Computed values

With r2SCAN+rVV10, we obtain for diamond(100)-(2×1), with one H on each dimer atom, after replacing 1.0 H per nm² by Br (1.01 nm² surface cell) (remark: from a provisional projection) a mean Br-C ICOHP for added bromine bonded to 1 C of -6.00 eV and a mean ICOBI per Br–C bond, added Br with 1 C neighbours of 0.89.